{"formula": "Ti3Co3Ni2Al2", "sg": "C2/m", "xc": "DFT (r2SCAN)", "mean distance from Ni to its 13 nearest neighbours [Å]": 2.687}
{"formula": "Ni3Co3Nb5Ti", "sg": "Imm2", "xc": "DFT (r2SCAN)", "mean distance from Ni to its 13 nearest neighbours [Å]": 2.742}